P63mc 4H-SiC with 6.25% Pb occupancy of the C sublattice (3.0×10²¹ cm⁻³), neutral dopant in a periodic supercell, hexagonal site with 4 Si neighbors, undoped r2SCAN lattice parameters, 3m site symmetry, without SOC / HSE06 on r2SCAN geometries (remark: not checked against measurements; the structure may be peculiar to so small a cell; another form is close in energy, and other methods may prefer it; the doped cell is a semimetal) / shift of the valence band edge on doping (aligned at the host's cores) -0.354 eV / spectral weight kept by the valence band edge 70 % / share of the valence band edge on Pb 0.4 %
InAlP₂ (P-4m2) doped with beryllium to 3.4×10²⁰ cm⁻³ (3.12% of the aluminum sites), periodically doped ordered alloy, neutral impurities, r2SCAN cell parameters from before doping, excluding SOC / r2SCAN (remark: not checked against measurements) / shift of the valence band edge on doping (aligned at the host's cores) 0.047 eV / spectral weight kept by the valence band edge 98 % / share of the valence band edge on Be 0.3 % / shift of the conduction band edge on doping (aligned at the host's cores) 0.033 eV / spectral weight kept by the conduction band edge 100 % / share of the conduction band edge on Be 0.2 %
C-substituted AlN (P63mc, Al-site dopant fraction 6.25%, dopant concentration 3.0×10²¹ cm⁻³), neutral dopants repeated periodically, r2SCAN lattice constants of the undoped host, site symmetry m (C_s), SOC neglected / HSE06 on r2SCAN geometries (remark: not checked against measurements) / shift of the valence band edge on doping (aligned at the host's cores) -0.071 eV / spectral weight kept by the valence band edge 67 % / share of the valence band edge on C 1.1 % / spin splitting of the valence band edge (minority minus majority) 0.029 eV / shift of the conduction band edge on doping (aligned at the host's cores) -0.259 eV / spectral weight kept by the conduction band edge 68 %
Pb-substituted GaN (P63mc, Ga-site dopant fraction 6.25%, dopant concentration 2.7×10²¹ cm⁻³), neutral dopants in a periodic supercell, undoped r2SCAN lattice parameters, without SOC / HSE06 on r2SCAN geometries (remark: not checked against measurements; its carriers are neither clearly free nor bound) / shift of the valence band edge on doping (aligned at the host's cores) 0.022 eV / spectral weight kept by the valence band edge 83 % / share of the valence band edge on Pb 3.0 %
MoTe₂ (2H polytype, P63/mmc) containing 5.4×10²⁰ Os atoms per cm³ on 4.17% of its Mo lattice sites, bulk, neutral dopants in a periodic supercell, pristine r2SCAN+rVV10 lattice constants, C2v site symmetry, SOC neglected / HSE06 on r2SCAN+rVV10 geometries (remark: not checked against measurements) / shift of the valence band edge on doping (aligned at the host's cores) -0.065 eV / spectral weight kept by the valence band edge 86 % / share of the valence band edge on Os 2.6 % / shift of the conduction band edge on doping (aligned at the host's cores) 0.002 eV / spectral weight kept by the conduction band edge 77 % / share of the conduction band edge on Os 4.9 %
α-Ga₂O₃ (R-3c) with a 4.17% H fraction on the O sublattice (2.6×10²¹ cm⁻³), neutral dopants in a periodic supercell, undoped r2SCAN lattice parameters, without SOC / HSE06 on r2SCAN geometries (remark: not checked against measurements; its carriers are neither clearly free nor bound) / shift of the valence band edge on doping (aligned at the host's cores) -0.076 eV / spectral weight kept by the valence band edge 86 % / share of the valence band edge on H 1.3 % / shift of the conduction band edge on doping (aligned at the host's cores) 0.186 eV / spectral weight kept by the conduction band edge 89 % / share of the conduction band edge on H 2.7 %
cubic ZnS (F-43m) doped with Al on 3.12% of the Zn sites (8.0×10²⁰ cm⁻³), neutral dopants in a periodic supercell, undoped r2SCAN lattice parameters, without SOC / HSE06 on r2SCAN geometries (remark: not checked against measurements) / shift of the valence band edge on doping (aligned at the host's cores) -0.071 eV / spectral weight kept by the valence band edge 97 % / share of the valence band edge on Al 0.1 % / shift of the conduction band edge on doping (aligned at the host's cores) -0.145 eV / spectral weight kept by the conduction band edge 99 % / share of the conduction band edge on Al 1.7 %
InSb (F-43m) with Sn on 3.12% of the In sites (4.5×10²⁰ cm⁻³), periodic array of neutral dopants, at the undoped r2SCAN+rVV10 lattice, no spin-orbit coupling / TASK on r2SCAN geometries (remark: not checked against measurements) / shift of the valence band edge on doping (aligned at the host's cores) -0.035 eV / spectral weight kept by the valence band edge 100 % / share of the valence band edge on Sn 0.5 % / shift of the conduction band edge on doping (aligned at the host's cores) -0.122 eV / spectral weight kept by the conduction band edge 93 % / share of the conduction band edge on Sn 3.7 %
Sb-doped InAs (F-43m, 2.8×10²⁰ cm⁻³, 1.56% of As sites substituted), non-SOC calculation, ordered array of charge-neutral dopants, undoped r2SCAN+rVV10 cell parameters / LAK on r2SCAN geometries (remark: not checked against measurements) / shift of the valence band edge on doping (aligned at the host's cores) 0.021 eV / spectral weight kept by the valence band edge 98 % / share of the valence band edge on Sb 3.7 % / shift of the conduction band edge on doping (aligned at the host's cores) 0.020 eV / spectral weight kept by the conduction band edge 99 % / share of the conduction band edge on Sb 0.6 %
ZnTe (F-43m) with a substitutional antimony concentration of 1.1×10²¹ cm⁻³ (6.25% of the tellurium sublattice), non-SOC calculation, ordered array of charge-neutral dopants, undoped r2SCAN+rVV10 cell parameters / TASK on r2SCAN geometries (remark: not checked against measurements) / shift of the valence band edge on doping (aligned at the host's cores) 0.269 eV / spectral weight kept by the valence band edge 86 % / share of the valence band edge on Sb 16 % / shift of the conduction band edge on doping (aligned at the host's cores) 0.138 eV / spectral weight kept by the conduction band edge 98 % / share of the conduction band edge on Sb 2.6 %
Bi-substituted GaN (P63mc, N-site dopant fraction 6.25%, dopant concentration 2.7×10²¹ cm⁻³), neutral dopants in a periodic supercell, undoped r2SCAN lattice parameters, without SOC / LAK on r2SCAN geometries (remark: not checked against measurements; the doped cell is a semimetal) / shift of the valence band edge on doping (aligned at the host's cores) -0.194 eV / spectral weight kept by the valence band edge 64 % / share of the valence band edge on Bi 0.6 % / shift of the conduction band edge on doping (aligned at the host's cores) -0.146 eV / spectral weight kept by the conduction band edge 77 % / share of the conduction band edge on Bi 0.8 %
cubic BN (F-43m) with Be on 1.56% of the B sites (1.3×10²¹ cm⁻³), periodic array of neutral dopants, at the undoped r2SCAN lattice, no spin-orbit coupling / LAK on r2SCAN geometries (remark: not checked against measurements) / shift of the valence band edge on doping (aligned at the host's cores) 0.102 eV / spectral weight kept by the valence band edge 93 % / share of the valence band edge on Be 1.5 % / shift of the conduction band edge on doping (aligned at the host's cores) 0.058 eV / spectral weight kept by the conduction band edge 99 % / share of the conduction band edge on Be 0.6 %
rhombohedral (R3m) InGaZnO₄ in which 4% of the Ga is replaced by Nb ([Nb] = 4.9×10²⁰ cm⁻³), layered Ga/Zn ordering, periodically repeated neutral impurities of C_s symmetry, r2SCAN lattice of the pure host crystal, spin-orbit coupling not included / TASK on r2SCAN geometries (remark: not checked against measurements) / shift of the valence band edge on doping (aligned at the host's cores) -0.022 eV / spectral weight kept by the valence band edge 93 % / share of the valence band edge on Nb 0.1 % / shift of the conduction band edge on doping (aligned at the host's cores) -0.025 eV / spectral weight kept by the conduction band edge 99 % / share of the conduction band edge on Nb 0.3 %
cubic ZnS (F-43m) doped with Cl on 1.56% of the S sites (4.0×10²⁰ cm⁻³), neutral dopants in a periodic supercell, undoped r2SCAN lattice parameters, without SOC / r2SCAN (remark: not checked against measurements) / shift of the valence band edge on doping (aligned at the host's cores) -0.023 eV / spectral weight kept by the valence band edge 97 % / share of the valence band edge on Cl 0.2 % / shift of the conduction band edge on doping (aligned at the host's cores) -0.055 eV / spectral weight kept by the conduction band edge 99 % / share of the conduction band edge on Cl 1.0 %
rhombohedral (R3m) InGaZnO₄ in which 6.25% of the In is replaced by Lu ([Lu] = 7.7×10²⁰ cm⁻³), crystalline, separate Ga and Zn layers, periodic dopants (q = 0), undoped r2SCAN cell, w/o SOC / LAK on r2SCAN geometries (remark: not checked against measurements) / shift of the valence band edge on doping (aligned at the host's cores) -0.005 eV / spectral weight kept by the valence band edge 99 % / share of the valence band edge on Lu 0.0 % / shift of the conduction band edge on doping (aligned at the host's cores) 0.065 eV / spectral weight kept by the conduction band edge 99 % / share of the conduction band edge on Lu 0.7 %
In-doped ZnTe (F-43m, 2.8×10²⁰ cm⁻³, 1.56% of Zn sites substituted), non-SOC calculation, ordered array of charge-neutral dopants, undoped r2SCAN+rVV10 cell parameters / TASK on r2SCAN geometries (remark: not checked against measurements) / shift of the valence band edge on doping (aligned at the host's cores) 0.000 eV / spectral weight kept by the valence band edge 99 % / share of the valence band edge on In 0.2 % / spin splitting of the valence band edge (minority minus majority) 0.007 eV
ZnSe (F-43m) with a substitutional chlorine concentration of 1.4×10²¹ cm⁻³ (6.25% of the selenium sublattice), neutral dopants in a periodic supercell, undoped r2SCAN lattice parameters, without SOC / TASK on r2SCAN geometries (remark: not checked against measurements) / shift of the valence band edge on doping (aligned at the host's cores) -0.131 eV / spectral weight kept by the valence band edge 93 % / share of the valence band edge on Cl 1.0 % / shift of the conduction band edge on doping (aligned at the host's cores) -0.198 eV / spectral weight kept by the conduction band edge 98 % / share of the conduction band edge on Cl 2.6 %
rhombohedral InGaZnO₄ (R3m) with Ce substituting for 11.1% of the Zn (1.4×10²¹ dopants per cm³), crystalline, separate Ga and Zn layers, periodic dopants (q = 0), undoped r2SCAN cell, w/o SOC / TASK on r2SCAN geometries (remark: not checked against measurements) / shift of the valence band edge on doping (aligned at the host's cores) -0.201 eV / spectral weight kept by the valence band edge 79 % / share of the valence band edge on Ce 0.4 % / spin splitting of the valence band edge (minority minus majority) 0.000 eV / shift of the conduction band edge on doping (aligned at the host's cores) -0.020 eV / spectral weight kept by the conduction band edge 94 %
Zn₂SnO₄ (P₄₁₂₂) with H at 1.5×10²¹ cm⁻³ on 3.12% of O sites, ordered neutral dopant array, site next to 3 zinc and 1 tin atoms, undoped r2SCAN cell, site symmetry 1, no spin-orbit coupling / TASK on r2SCAN geometries (remark: not checked against measurements) / shift of the valence band edge on doping (aligned at the host's cores) -0.047 eV / spectral weight kept by the valence band edge 89 % / share of the valence band edge on H 0.0 % / shift of the conduction band edge on doping (aligned at the host's cores) 0.165 eV / spectral weight kept by the conduction band edge 94 % / share of the conduction band edge on H 2.4 %
cubic diamond (Fd-3m) with 0.781% substitution of C by Bi (dopant density 1.4×10²¹ cm⁻³), neutral dopants in a periodic supercell, undoped r2SCAN lattice parameters, without SOC / r2SCAN (remark: not checked against measurements; its carriers are neither clearly free nor bound) / shift of the valence band edge on doping (aligned at the host's cores) 0.203 eV / spectral weight kept by the valence band edge 77 % / share of the valence band edge on Bi 8.1 % / shift of the conduction band edge on doping (aligned at the host's cores) -0.101 eV / spectral weight kept by the conduction band edge 93 % / share of the conduction band edge on Bi 6.9 %
BP (F-43m) with a substitutional sulfur concentration of 2.7×10²¹ cm⁻³ (6.25% of the phosphorus sublattice), neutral dopants in a periodic supercell, undoped r2SCAN lattice parameters, without SOC / LAK on r2SCAN geometries (remark: not checked against measurements) / shift of the valence band edge on doping (aligned at the host's cores) -0.161 eV / spectral weight kept by the valence band edge 98 % / share of the valence band edge on S 2.2 % / shift of the conduction band edge on doping (aligned at the host's cores) -0.155 eV / spectral weight kept by the conduction band edge 97 % / share of the conduction band edge on S 6.7 %
rutile GeO₂ (P42/mnm) doped with H on 2.08% of the O sites (1.5×10²¹ cm⁻³), neutral dopants in a periodic supercell, undoped r2SCAN lattice parameters, without SOC / LAK on r2SCAN geometries (remark: not checked against measurements) / shift of the valence band edge on doping (aligned at the host's cores) -0.067 eV / spectral weight kept by the valence band edge 95 % / share of the valence band edge on H 0.0 % / shift of the conduction band edge on doping (aligned at the host's cores) 0.205 eV / spectral weight kept by the conduction band edge 95 % / share of the conduction band edge on H 1.4 %
AlP (F-43m) with a substitutional beryllium concentration of 1.5×10²¹ cm⁻³ (6.25% of the aluminum sublattice), neutral dopants in a periodic supercell, undoped r2SCAN lattice parameters, without SOC / r2SCAN (remark: not checked against measurements) / shift of the valence band edge on doping (aligned at the host's cores) 0.158 eV / spectral weight kept by the valence band edge 98 % / share of the valence band edge on Be 1.6 % / shift of the conduction band edge on doping (aligned at the host's cores) 0.145 eV / spectral weight kept by the conduction band edge 100 % / share of the conduction band edge on Be 1.7 %
Zn₂SnO₄ (P₄₁₂₂) with Al at 1.5×10²¹ cm⁻³ on 6.25% of Zn sites, neutral dopant in a periodic supercell, site coordinated by 6 O, undoped r2SCAN lattice parameters, site symmetry 2, without SOC / LAK on r2SCAN geometries (remark: not checked against measurements) / shift of the valence band edge on doping (aligned at the host's cores) -0.082 eV / spectral weight kept by the valence band edge 87 % / share of the valence band edge on Al 0.1 % / shift of the conduction band edge on doping (aligned at the host's cores) -0.081 eV / spectral weight kept by the conduction band edge 100 % / share of the conduction band edge on Al 1.1 %